Relaxed structures from a DFT study of the reaction O-H* + SiMe3(NHSiMe3) → O-SiMe3* + SiMe3(NH2) (first ligand exchange) on hydroxylated monoclinic HfO2(-111), with 2.3 terminal OH and 2.3 bridging OH per nm²

They can include metastable forms and reference structures, such as a clean host or a free molecule. Learned potentials proposed many of the starting structures, and made any amorphous part.

A slab (C3H20Hf36O78Si), relaxed in r2SCAN+rVV10 with the first 45 atoms held:
138
Lattice="11.8704 0 0 -4.9449 11.0328 0 0 0 30" pbc="T T F"
H 5.751 0.775 6.004
H 0.148 4.439 6
H 6.411 8.122 6.001
O 6.536 0.742 6.556
O 0.933 4.409 6.553
O 7.196 8.091 6.554
H 7.313 2.317 6.789
H 1.708 5.995 6.787
H -3.897 9.674 6.787
O 7.827 3.063 7.194
O 2.221 6.74 7.193
O -3.384 10.418 7.194
O 10.59 0.437 7.717
O 4.985 4.115 7.717
O -0.62 7.793 7.717
O 4.18 0.523 7.891
O -1.425 4.201 7.891
O 4.84 7.878 7.891
O 1.743 1.992 8.309
Hf 9.5 2.307 8.263
O 8.008 5.67 8.308
Hf 3.895 5.984 8.263
O 2.403 9.348 8.307
Hf -1.71 9.662 8.263
Hf 6.26 0.164 8.485
O 8.253 0.694 8.528
Hf 3.756 2.563 8.468
Hf 0.655 3.841 8.484
O 2.648 4.372 8.528
Hf -1.849 6.241 8.467
Hf 6.92 7.519 8.484
O -2.957 8.05 8.527
Hf 4.416 9.918 8.467
Hf 0.508 0.409 8.787
Hf 6.774 4.087 8.787
Hf 1.168 7.764 8.787
O 5.817 2.116 9.188
O 0.213 5.793 9.187
O 6.478 9.47 9.187
O -0.556 2.245 9.378
O 5.71 5.923 9.378
O 0.104 9.6 9.378
O 8.502 3.201 9.728
O 2.897 6.879 9.728
O -2.708 10.556 9.728
O 3.708 2.786 10.427
O -1.911 6.451 10.434
O 4.372 10.133 10.442
O 6.622 0.14 10.799
O 1.007 3.839 10.773
O 7.286 7.525 10.805
O 0.201 0.291 10.949
O 6.469 3.98 10.938
O 0.862 7.663 10.946
Hf 5.497 1.975 11.29
Hf -0.112 5.655 11.282
Hf 6.155 9.336 11.297
Hf -0.269 2.284 11.537
Hf 5.998 5.966 11.547
O 4.221 0.415 11.556
O -1.389 4.084 11.587
O 4.881 7.77 11.568
Hf 0.377 9.642 11.597
O 9.633 1.659 11.711
O 4.037 5.371 11.709
O -1.6 9.036 11.693
Hf -2.689 10.871 11.738
Hf 8.511 3.48 11.755
Hf 2.903 7.187 11.758
Hf 8.353 0.102 12.002
Hf 2.76 3.813 11.965
Hf -2.848 7.469 12.008
O 1.77 1.826 12.313
O 8.022 5.456 12.353
O 2.417 9.152 12.375
O 7.229 1.943 12.509
O 1.631 5.642 12.494
O -3.971 9.321 12.577
O 4.548 2.987 12.835
O -1.074 6.64 12.835
O 5.194 10.255 12.891
O -0.261 2.587 13.557
O 6.028 6.355 13.585
O 0.366 9.94 13.623
O -2.334 10.955 13.839
O 8.813 3.507 13.919
O 3.229 7.212 13.924
O 2.448 3.697 14.054
O -3.214 7.315 14.106
O 3.087 11.026 14.097
Hf 1.5 1.726 14.461
Hf 7.762 5.354 14.492
Hf 2.09 9.059 14.521
Hf -3.52 9.382 14.746
O 0.242 0.151 14.814
O 5.564 1.388 14.831
Hf 7.56 1.91 14.816
Hf 4.505 3.225 14.793
O 0.02 5.036 14.764
Hf 2.005 5.617 14.806
Hf -1.102 6.833 14.79
Hf 5.177 10.583 14.836
Hf -1.251 3.446 15.041
O 6.51 3.771 14.952
O 0.917 7.431 14.996
Hf 5.021 7.171 15.073
O -1.502 8.792 15.175
O 6.403 8.816 15.174
Hf -0.714 10.826 15.197
O 9.681 1.551 15.427
O 4.086 5.288 15.428
O 3.933 9.024 15.539
O 3.249 1.767 15.573
O -2.344 5.293 15.588
O 0.434 2.677 16.1
O 6.699 6.269 16.102
O 1.053 10.051 16.144
O -2.602 10.422 16.444
H 0.954 3.429 16.491
H 1.567 10.791 16.55
O 1.737 4.986 16.729
O 7.339 1.371 16.765
H 1.909 0.143 16.859
H 8.16 1.309 17.259
H 2.541 4.928 17.252
Si 6.764 6.298 17.758
H 4.318 6.838 17.927
H -3.42 8.129 17.871
H 5.29 8.324 17.914
H 7.419 3.918 17.994
H -2.672 6.533 18.015
H 5.684 4.111 18.164
C 8.332 7.133 18.307
C 5.257 7.291 18.272
C 6.646 4.564 18.418
H 8.36 7.247 19.393
H 5.177 7.337 19.362
H 6.749 4.54 19.506

A slab (C6H31Hf36NO78Si2), relaxed in r2SCAN+rVV10 with the first 45 atoms held:
154
Lattice="11.8704 0 0 -4.9449 11.0328 0 0 0 30" pbc="T T F"
H 5.751 0.775 6.004
H 0.148 4.439 6
H 6.411 8.122 6.001
O 6.536 0.742 6.556
O 0.933 4.409 6.553
O 7.196 8.091 6.554
H 7.313 2.317 6.789
H 1.708 5.995 6.787
H -3.897 9.674 6.787
O 7.827 3.063 7.194
O 2.221 6.74 7.193
O -3.384 10.418 7.194
O 10.59 0.437 7.717
O 4.985 4.115 7.717
O -0.62 7.793 7.717
O 4.18 0.523 7.891
O -1.425 4.201 7.891
O 4.84 7.878 7.891
O 1.743 1.992 8.309
Hf 9.5 2.307 8.263
O 8.008 5.67 8.308
Hf 3.895 5.984 8.263
O 2.403 9.348 8.307
Hf -1.71 9.662 8.263
Hf 6.26 0.164 8.485
O 8.253 0.694 8.528
Hf 3.756 2.563 8.468
Hf 0.655 3.841 8.484
O 2.648 4.372 8.528
Hf -1.849 6.241 8.467
Hf 6.92 7.519 8.484
O -2.957 8.05 8.527
Hf 4.416 9.918 8.467
Hf 0.508 0.409 8.787
Hf 6.774 4.087 8.787
Hf 1.168 7.764 8.787
O 5.817 2.115 9.188
O 0.213 5.793 9.187
O 6.478 9.47 9.187
O -0.555 2.245 9.378
O 5.71 5.923 9.378
O 0.105 9.6 9.378
O 8.502 3.201 9.729
O 2.897 6.879 9.728
O -2.708 10.556 9.728
O 3.699 2.767 10.434
O -1.902 6.447 10.432
O 4.361 10.124 10.437
O 6.616 0.147 10.789
O 1.011 3.826 10.787
O 7.271 7.513 10.793
O 0.206 0.297 10.94
O 6.467 3.978 10.946
O 0.866 7.654 10.939
Hf 5.493 1.978 11.295
Hf -0.111 5.655 11.293
Hf 6.149 9.333 11.3
Hf -0.267 2.276 11.543
Hf 0.391 9.633 11.539
O 4.223 0.413 11.612
O -1.378 4.091 11.612
Hf 5.991 5.965 11.584
O 4.881 7.769 11.606
O 9.629 1.677 11.676
Hf 8.511 3.494 11.742
O 4.021 5.355 11.689
O -1.59 9.039 11.67
Hf 2.915 7.17 11.756
Hf -2.7 10.85 11.75
Hf 8.368 0.115 11.99
Hf 2.757 3.79 11.986
Hf -2.849 7.478 11.977
O 8.04 5.479 12.33
O 1.772 1.791 12.354
O 2.429 9.148 12.352
O 7.239 1.948 12.501
O 1.634 5.629 12.506
O -3.982 9.308 12.524
O 4.542 2.991 12.848
O -1.051 6.687 12.839
O 5.212 10.345 12.867
O -0.273 2.532 13.573
O 5.986 6.246 13.615
O 0.367 9.886 13.569
O 8.816 3.523 13.898
O 3.213 7.204 13.939
O -2.411 10.876 13.919
O 2.42 3.649 14.085
O -3.166 7.343 14.074
O 3.08 11.018 14.087
Hf 1.469 1.678 14.508
Hf 7.743 5.356 14.46
Hf 2.124 9.03 14.487
O 5.595 1.388 14.746
O 0 5.072 14.724
Hf 7.594 1.934 14.783
Hf 4.492 3.205 14.811
Hf 1.995 5.609 14.78
Hf -1.105 6.884 14.8
O 6.25 8.744 14.847
Hf -3.623 9.276 14.8
Hf 5.148 10.567 14.84
O 6.511 3.77 14.943
O 0.247 0.091 15.01
Hf -1.257 3.476 15.023
O 0.9 7.453 15.007
Hf -0.605 10.825 15.029
Hf 4.986 7.146 15.193
O 9.656 1.587 15.389
O 4.054 5.233 15.369
O -1.557 8.928 15.422
O 3.883 9.02 15.547
O 3.256 1.654 15.577
O -2.325 5.335 15.554
O 0.415 2.718 16.102
O 6.827 6.329 16.068
O 1.073 10.078 16.09
H 7.375 7.078 16.42
H 0.929 3.47 16.492
H 1.586 10.825 16.484
O 7.295 1.409 16.74
O 1.698 5.055 16.728
O -3.872 8.649 16.764
H 5.841 4.135 17.103
H 2.505 4.995 17.246
H -3.034 8.619 17.236
H 6.024 10.023 17.209
H 4.401 10.849 17.219
H 8.08 1.449 17.292
H 4.125 3.808 17.527
H 5.988 7.528 17.657
N 4.993 7.315 17.782
H 2.078 8.32 17.758
C 5.145 10.305 17.804
C 5.096 4.147 17.899
C 2.521 8.786 18.639
Si 4.379 8.787 18.609
H 5.52 11.006 18.554
H 5.411 3.419 18.654
H 2.145 9.812 18.676
Si 5.025 5.804 18.771
H 7.456 5.811 19.106
H 2.568 5.816 19.215
H 2.147 8.268 19.524
C 3.476 5.73 19.819
C 6.596 5.86 19.782
H 3.448 4.748 20.3
H 6.654 4.993 20.444
H 6.697 6.757 20.391
C 5.021 8.911 20.371
H 6.106 9.041 20.381
H 3.419 6.482 20.604
H 4.589 9.817 20.809
H 4.772 8.08 21.03

A slab (C6H31Hf36NO78Si2), relaxed in r2SCAN+rVV10 with the first 45 atoms held:
154
Lattice="11.8704 0 0 -4.9449 11.0328 0 0 0 30" pbc="T T F"
H 5.751 0.775 6.004
H 0.148 4.439 6
H 6.411 8.122 6.001
O 6.536 0.742 6.556
O 0.933 4.409 6.553
O 7.196 8.091 6.554
H 7.313 2.317 6.789
H 1.708 5.995 6.787
H -3.897 9.674 6.787
O 7.827 3.063 7.194
O 2.221 6.74 7.193
O -3.384 10.418 7.194
O 10.59 0.437 7.717
O 4.985 4.115 7.717
O -0.62 7.793 7.717
O 4.18 0.523 7.891
O -1.425 4.201 7.891
O 4.84 7.878 7.891
O 1.743 1.992 8.309
Hf 9.5 2.307 8.263
O 8.008 5.67 8.308
Hf 3.895 5.984 8.263
O 2.403 9.348 8.307
Hf -1.71 9.662 8.263
Hf 6.26 0.164 8.485
O 8.253 0.694 8.528
Hf 3.756 2.563 8.468
Hf 0.655 3.841 8.484
O 2.648 4.372 8.528
Hf -1.849 6.241 8.467
Hf 6.92 7.519 8.484
O -2.957 8.05 8.527
Hf 4.416 9.918 8.467
Hf 0.508 0.409 8.787
Hf 6.774 4.087 8.787
Hf 1.168 7.764 8.787
O 5.817 2.115 9.188
O 0.213 5.793 9.187
O 6.478 9.47 9.187
O -0.555 2.245 9.378
O 5.71 5.923 9.378
O 0.105 9.6 9.378
O 8.502 3.201 9.729
O 2.897 6.879 9.728
O -2.708 10.556 9.728
O 3.7 2.766 10.433
O -1.902 6.449 10.432
O 4.36 10.127 10.438
O 6.618 0.147 10.79
O 1.01 3.826 10.786
O 7.27 7.514 10.793
O 0.204 0.297 10.941
O 6.468 3.978 10.947
O 0.866 7.654 10.938
Hf 5.496 1.977 11.293
Hf -0.112 5.655 11.292
Hf 6.146 9.335 11.302
Hf -0.268 2.278 11.544
Hf 0.392 9.633 11.537
O 4.224 0.413 11.611
O -1.381 4.091 11.606
Hf 5.992 5.965 11.584
O 4.881 7.768 11.605
O 9.628 1.678 11.683
Hf 8.511 3.494 11.744
O 4.022 5.353 11.688
O -1.588 9.04 11.672
Hf -2.7 10.851 11.75
Hf 2.915 7.167 11.755
Hf 8.368 0.115 11.998
Hf 2.755 3.79 11.983
Hf -2.849 7.479 11.977
O 8.04 5.481 12.329
O 1.774 1.791 12.352
O 2.43 9.144 12.35
O 7.238 1.949 12.508
O 1.634 5.629 12.505
O -3.981 9.309 12.523
O 4.544 2.987 12.844
O -1.05 6.686 12.84
O 5.204 10.339 12.87
O -0.26 2.555 13.569
O 5.985 6.242 13.617
O 0.371 9.889 13.568
O 8.816 3.535 13.901
O 3.217 7.198 13.938
O -2.406 10.878 13.916
O 2.425 3.654 14.082
O -3.164 7.345 14.074
O 3.064 11.012 14.098
Hf 1.468 1.681 14.507
Hf 7.745 5.358 14.462
Hf 2.131 9.022 14.48
O 0.002 5.073 14.728
O 5.596 1.394 14.782
Hf 7.613 1.939 14.793
Hf 4.492 3.209 14.802
Hf 1.996 5.608 14.783
Hf -1.103 6.885 14.801
O 6.255 8.739 14.848
Hf -3.623 9.277 14.801
Hf 5.144 10.568 14.847
O 6.511 3.77 14.95
O 0.252 0.09 14.998
Hf -1.255 3.478 15.027
O 0.902 7.453 15.007
Hf -0.607 10.825 15.021
Hf 4.991 7.148 15.198
O 9.676 1.569 15.323
O 4.057 5.231 15.385
O -1.552 8.933 15.424
O 3.881 9.015 15.547
O 3.254 1.66 15.578
O -2.322 5.34 15.555
O 0.415 2.716 16.101
O 6.829 6.327 16.07
O 1.078 10.072 16.094
H 7.378 7.074 16.424
H 0.929 3.465 16.496
H 1.631 10.785 16.473
O 1.702 5.048 16.73
O 7.438 1.534 16.781
O -3.87 8.652 16.764
H 5.911 4.214 17.139
H 5.99 10.084 17.131
H 6.642 1.826 17.232
H 2.511 4.99 17.244
H -3.034 8.623 17.239
H 4.39 10.988 17.243
H 4.205 3.856 17.575
H 6.013 7.61 17.646
N 5.022 7.379 17.777
H 2.081 8.352 17.753
C 5.139 10.379 17.761
C 5.172 4.214 17.94
H 10.521 0.013 18.509
C 2.529 8.829 18.624
Si 4.388 8.862 18.579
H 5.499 3.518 18.721
H 2.147 9.853 18.661
Si 5.073 5.888 18.789
H 7.502 5.907 19.141
H 2.614 5.866 19.209
H 2.174 8.314 19.518
C 3.516 5.797 19.823
C 6.637 5.971 19.808
H 3.497 4.819 20.314
C 5.021 9.008 20.343
H 6.73 6.883 20.395
H 6.105 9.143 20.361
H 6.694 5.12 20.492
H 3.441 6.556 20.6
H 4.582 9.92 20.764
H 4.768 8.187 21.012

A slab (C6H31Hf36NO78Si2), relaxed in r2SCAN+rVV10 with the first 45 atoms held:
154
Lattice="11.8704 0 0 -4.9449 11.0328 0 0 0 30" pbc="T T F"
H 5.751 0.775 6.004
H 0.148 4.439 6
H 6.411 8.122 6.001
O 6.536 0.742 6.556
O 0.933 4.409 6.553
O 7.196 8.091 6.554
H 7.313 2.317 6.789
H 1.708 5.995 6.787
H -3.897 9.674 6.787
O 7.827 3.063 7.194
O 2.221 6.74 7.193
O -3.384 10.418 7.194
O 10.59 0.437 7.717
O 4.985 4.115 7.717
O -0.62 7.793 7.717
O 4.18 0.523 7.891
O -1.425 4.201 7.891
O 4.84 7.878 7.891
O 1.743 1.992 8.309
Hf 9.5 2.307 8.263
O 8.008 5.67 8.308
Hf 3.895 5.984 8.263
O 2.403 9.348 8.307
Hf -1.71 9.662 8.263
Hf 6.26 0.164 8.485
O 8.253 0.694 8.528
Hf 3.756 2.563 8.468
Hf 0.655 3.841 8.484
O 2.648 4.372 8.528
Hf -1.849 6.241 8.467
Hf 6.92 7.519 8.484
O -2.957 8.05 8.527
Hf 4.416 9.918 8.467
Hf 0.508 0.409 8.787
Hf 6.774 4.087 8.787
Hf 1.168 7.764 8.787
O 5.817 2.115 9.188
O 0.213 5.793 9.187
O 6.478 9.47 9.187
O -0.555 2.245 9.378
O 5.71 5.923 9.378
O 0.105 9.6 9.378
O 8.502 3.201 9.729
O 2.897 6.879 9.728
O -2.708 10.556 9.728
O 3.7 2.766 10.434
O -1.906 6.447 10.433
O 4.362 10.129 10.439
O 6.618 0.147 10.792
O 1.009 3.824 10.784
O 7.272 7.511 10.788
O 0.206 0.298 10.941
O 6.47 3.976 10.94
O 0.865 7.655 10.939
Hf 5.494 1.976 11.296
Hf -0.114 5.654 11.295
Hf 6.146 9.337 11.305
Hf -0.266 2.276 11.546
Hf 5.995 5.96 11.548
Hf 0.393 9.633 11.545
O 4.225 0.413 11.614
O -1.381 4.091 11.613
O 4.881 7.77 11.607
O 9.629 1.679 11.685
Hf 8.512 3.494 11.748
O 4.022 5.357 11.679
O -1.587 9.038 11.676
Hf 2.907 7.169 11.753
Hf -2.698 10.851 11.752
Hf 8.369 0.114 12.002
Hf 2.755 3.795 11.985
Hf -2.85 7.477 11.982
O 8.034 5.477 12.343
O 1.773 1.793 12.355
O 2.43 9.147 12.358
O 7.24 1.949 12.507
O 1.629 5.624 12.5
O -3.977 9.307 12.517
O 4.549 3.003 12.845
O -1.056 6.685 12.845
O 5.209 10.346 12.874
O -0.268 2.548 13.573
O 5.99 6.244 13.577
O 0.375 9.887 13.576
O 8.803 3.538 13.91
O 3.199 7.188 13.917
O -2.402 10.88 13.921
O 2.428 3.658 14.084
O -3.178 7.341 14.082
O 3.082 11.012 14.103
Hf 1.472 1.685 14.512
Hf 7.74 5.36 14.488
Hf 2.128 9.026 14.503
O 5.596 1.39 14.74
O -0.007 5.075 14.738
Hf 7.593 1.937 14.797
Hf 4.495 3.207 14.808
Hf 1.989 5.601 14.807
Hf -1.108 6.888 14.808
O 6.263 8.754 14.814
Hf -3.616 9.286 14.799
Hf 5.148 10.57 14.858
O 0.249 0.099 14.995
Hf -1.258 3.475 15.028
O 6.505 3.778 14.985
O 0.903 7.448 15.01
Hf -0.596 10.825 15.038
Hf 5.002 7.144 15.068
O 9.659 1.594 15.373
O 4.07 5.242 15.393
O -1.548 8.925 15.412
O 3.263 1.661 15.576
O -2.342 5.344 15.569
O 3.902 8.985 15.55
O 0.414 2.716 16.099
O 6.714 6.362 16.078
O 1.081 10.068 16.103
H 0.932 3.465 16.5
H 7.239 7.101 16.469
H 1.592 10.814 16.506
O 7.298 1.389 16.737
O 1.712 5.008 16.728
O -3.858 8.694 16.762
H -3.019 8.643 17.23
H 6.076 10.274 17.23
H 4.313 10.727 17.22
H 8.069 1.41 17.309
H 2.495 4.958 17.286
H 4.711 5.013 17.711
C 5.215 10.604 17.826
H 6.569 8.134 18.125
H 2.679 8.55 18.136
H 10.422 0.548 18.237
H 7.791 5.45 18.163
N 5.738 7.879 18.66
C 4.58 5.144 18.788
H 3.576 5.539 18.978
C 3.011 8.884 19.123
Si 4.834 9.283 19.12
C 7.581 5.651 19.215
H 4.65 4.166 19.271
H 2.414 9.76 19.391
Si 5.86 6.335 19.459
H 8.338 6.346 19.59
H 7.696 4.714 19.765
H 2.772 8.097 19.843
C 5.309 9.99 20.787
H 6.383 10.187 20.837
H 4.792 10.94 20.954
C 5.53 6.505 21.295
H 4.534 6.905 21.502
H 5.052 9.326 21.613
H 5.588 5.523 21.773
H 6.259 7.156 21.782

A slab (C6H31Hf36NO78Si2), relaxed in r2SCAN+rVV10 with the first 45 atoms held:
154
Lattice="11.8704 0 0 -4.9449 11.0328 0 0 0 30" pbc="T T F"
H 5.751 0.775 6.004
H 0.148 4.439 6
H 6.411 8.122 6.001
O 6.536 0.742 6.556
O 0.933 4.409 6.553
O 7.196 8.091 6.554
H 7.313 2.317 6.789
H 1.708 5.995 6.787
H -3.897 9.674 6.787
O 7.827 3.063 7.194
O 2.221 6.74 7.193
O -3.384 10.418 7.194
O 10.59 0.437 7.717
O 4.985 4.115 7.717
O -0.62 7.793 7.717
O 4.18 0.523 7.891
O -1.425 4.201 7.891
O 4.84 7.878 7.891
O 1.743 1.992 8.309
Hf 9.5 2.307 8.263
O 8.008 5.67 8.308
Hf 3.895 5.984 8.263
O 2.403 9.348 8.307
Hf -1.71 9.662 8.263
Hf 6.26 0.164 8.485
O 8.253 0.694 8.528
Hf 3.756 2.563 8.468
Hf 0.655 3.841 8.484
O 2.648 4.372 8.528
Hf -1.849 6.241 8.467
Hf 6.92 7.519 8.484
O -2.957 8.05 8.527
Hf 4.416 9.918 8.467
Hf 0.508 0.409 8.787
Hf 6.774 4.087 8.787
Hf 1.168 7.764 8.787
O 5.817 2.116 9.188
O 0.213 5.793 9.187
O 6.478 9.47 9.187
O -0.556 2.245 9.378
O 5.71 5.923 9.378
O 0.104 9.6 9.378
O 8.502 3.201 9.728
O 2.897 6.879 9.728
O -2.708 10.556 9.728
O 3.698 2.767 10.434
O -1.903 6.446 10.432
O 4.361 10.124 10.437
O 6.615 0.147 10.788
O 1.011 3.825 10.787
O 7.271 7.512 10.793
O 0.206 0.297 10.94
O 6.468 3.978 10.946
O 0.866 7.654 10.938
Hf 5.492 1.978 11.295
Hf -0.112 5.655 11.293
Hf 6.149 9.333 11.301
Hf -0.267 2.276 11.544
Hf 0.391 9.633 11.539
O 4.222 0.413 11.611
O -1.378 4.09 11.611
Hf 5.991 5.965 11.583
O 4.881 7.769 11.605
O 9.629 1.677 11.675
Hf 8.511 3.494 11.742
O 4.021 5.355 11.689
O -1.59 9.039 11.67
Hf 2.915 7.17 11.756
Hf -2.7 10.85 11.75
Hf 8.368 0.115 11.989
Hf 2.757 3.79 11.987
Hf -2.85 7.478 11.977
O 8.04 5.479 12.33
O 1.772 1.791 12.354
O 2.429 9.148 12.351
O 7.239 1.948 12.5
O 1.634 5.629 12.506
O -3.982 9.308 12.524
O 4.542 2.992 12.848
O -1.051 6.687 12.839
O 5.212 10.345 12.867
O -0.273 2.532 13.573
O 5.986 6.246 13.615
O 0.368 9.886 13.568
O 8.816 3.523 13.898
O 3.214 7.204 13.939
O -2.411 10.876 13.919
O 2.42 3.649 14.085
O -3.167 7.343 14.073
O 3.08 11.018 14.086
Hf 1.469 1.678 14.508
Hf 7.743 5.356 14.461
Hf 2.125 9.031 14.487
O 5.595 1.389 14.745
O -0.001 5.071 14.724
Hf 7.594 1.934 14.783
Hf 4.492 3.204 14.812
Hf 1.994 5.609 14.779
Hf -1.105 6.885 14.801
O 6.251 8.744 14.848
Hf -3.623 9.276 14.801
Hf 5.147 10.567 14.84
O 6.511 3.77 14.943
O 0.247 0.091 15.011
Hf -1.257 3.476 15.023
O 0.901 7.453 15.006
Hf -0.605 10.825 15.028
Hf 4.986 7.145 15.193
O 9.656 1.586 15.39
O 4.054 5.233 15.368
O -1.556 8.928 15.421
O 3.884 9.022 15.547
O 3.256 1.654 15.576
O -2.326 5.335 15.554
O 0.415 2.718 16.101
O 6.826 6.33 16.068
O 1.073 10.078 16.089
H 7.373 7.079 16.421
H 0.93 3.47 16.492
H 1.586 10.825 16.484
O 7.295 1.407 16.739
O 1.699 5.055 16.727
O -3.87 8.649 16.763
H 5.839 4.138 17.103
H 2.506 4.996 17.244
H -3.034 8.619 17.238
H 6.021 10.015 17.216
H 4.4 10.844 17.226
H 8.079 1.446 17.292
H 4.125 3.803 17.526
H 5.985 7.522 17.665
H 2.075 8.329 17.748
N 4.989 7.311 17.788
C 5.143 10.299 17.812
C 5.095 4.144 17.899
C 2.515 8.782 18.637
Si 4.374 8.782 18.615
H 5.519 10.999 18.562
H 5.413 3.414 18.651
H 2.142 9.808 18.686
Si 5.019 5.798 18.776
H 7.449 5.804 19.122
H 2.56 5.806 19.213
H 2.137 8.253 19.513
C 3.466 5.72 19.819
C 6.586 5.854 19.794
H 3.439 4.738 20.3
H 6.685 6.751 20.403
C 5.005 8.906 20.38
H 6.091 9.033 20.399
H 6.641 4.987 20.456
H 3.405 6.472 20.605
H 4.572 9.813 20.814
H 4.749 8.077 21.038

A slab (C3H20Hf36O78Si), relaxed in r2SCAN+rVV10 with the first 45 atoms held:
138
Lattice="11.8704 0 0 -4.9449 11.0328 0 0 0 30" pbc="T T F"
H 5.751 0.775 6.004
H 0.148 4.439 6
H 6.411 8.122 6.001
O 6.536 0.742 6.556
O 0.933 4.409 6.553
O 7.196 8.091 6.554
H 7.313 2.317 6.789
H 1.708 5.995 6.787
H -3.897 9.674 6.787
O 7.827 3.063 7.194
O 2.221 6.74 7.193
O -3.384 10.418 7.194
O 10.59 0.437 7.717
O 4.985 4.115 7.717
O -0.62 7.793 7.717
O 4.18 0.523 7.891
O -1.425 4.201 7.891
O 4.84 7.878 7.891
O 1.743 1.992 8.309
Hf 9.5 2.307 8.263
O 8.008 5.67 8.308
Hf 3.895 5.984 8.263
O 2.403 9.348 8.307
Hf -1.71 9.662 8.263
Hf 6.26 0.164 8.485
O 8.253 0.694 8.528
Hf 3.756 2.563 8.468
Hf 0.655 3.841 8.484
O 2.648 4.372 8.528
Hf -1.849 6.241 8.467
Hf 6.92 7.519 8.484
O -2.957 8.05 8.527
Hf 4.416 9.918 8.467
Hf 0.508 0.409 8.787
Hf 6.774 4.087 8.787
Hf 1.168 7.764 8.787
O 5.817 2.116 9.188
O 0.213 5.793 9.187
O 6.478 9.47 9.187
O -0.556 2.245 9.378
O 5.71 5.923 9.378
O 0.104 9.6 9.378
O 8.502 3.201 9.728
O 2.897 6.879 9.728
O -2.708 10.556 9.728
O 3.708 2.787 10.427
O -1.911 6.451 10.434
O 4.372 10.133 10.441
O 6.622 0.14 10.799
O 1.007 3.839 10.774
O 7.286 7.524 10.805
O 0.201 0.291 10.949
O 6.469 3.98 10.938
O 0.862 7.663 10.946
Hf 5.496 1.975 11.29
Hf -0.112 5.655 11.282
Hf 6.155 9.335 11.297
Hf -0.269 2.285 11.537
Hf 5.998 5.966 11.547
O 4.22 0.415 11.557
O -1.389 4.084 11.586
O 4.881 7.77 11.567
Hf 0.377 9.642 11.597
O 9.633 1.659 11.711
O 4.037 5.371 11.71
O -1.6 9.035 11.693
Hf -2.69 10.87 11.738
Hf 8.51 3.481 11.754
Hf 2.903 7.187 11.758
Hf 8.354 0.102 12
Hf 2.759 3.813 11.966
Hf -2.848 7.468 12.009
O 1.77 1.826 12.313
O 8.022 5.457 12.354
O 2.416 9.152 12.375
O 7.229 1.944 12.509
O 1.631 5.642 12.494
O -3.972 9.32 12.577
O 4.547 2.985 12.836
O -1.074 6.64 12.836
O 5.194 10.255 12.89
O -0.261 2.587 13.556
O 6.03 6.358 13.585
O 0.366 9.942 13.622
O -2.335 10.954 13.839
O 8.814 3.508 13.919
O 3.229 7.212 13.925
O 2.447 3.696 14.055
O -3.215 7.315 14.107
O 3.087 11.027 14.095
Hf 1.499 1.725 14.461
Hf 7.762 5.356 14.494
Hf 2.089 9.059 14.52
Hf -3.52 9.381 14.748
O 0.242 0.15 14.814
O 5.565 1.389 14.833
Hf 7.563 1.911 14.812
Hf 4.506 3.223 14.793
O 0.022 5.036 14.764
Hf 2.008 5.617 14.807
Hf -1.101 6.833 14.79
Hf 5.177 10.583 14.835
O 6.51 3.77 14.948
Hf -1.25 3.448 15.04
O 0.918 7.431 14.997
Hf 5.02 7.173 15.073
O -1.5 8.792 15.175
O 6.403 8.814 15.173
Hf -0.714 10.827 15.196
O 9.681 1.551 15.424
O 4.086 5.288 15.426
O 3.932 9.026 15.537
O 3.248 1.765 15.573
O -2.342 5.293 15.587
O 0.433 2.677 16.1
O 6.692 6.259 16.106
O 1.052 10.054 16.144
O -2.605 10.417 16.446
H 0.953 3.427 16.492
H 1.567 10.792 16.55
O 1.739 4.989 16.731
O 7.347 1.376 16.765
H 1.904 0.138 16.859
H 8.174 1.304 17.248
H 2.541 4.931 17.256
Si 6.652 6.2 17.762
H 4.244 6.912 17.836
H 7.052 3.742 17.939
H 5.316 8.326 17.935
H 5.342 4.132 18.017
H -2.789 6.248 18.139
H -3.43 7.893 18.05
C 5.195 7.283 18.241
C 6.334 4.461 18.34
C 8.244 6.886 18.433
H 5.065 7.283 19.327
H 6.363 4.394 19.431
H 8.232 6.943 19.524
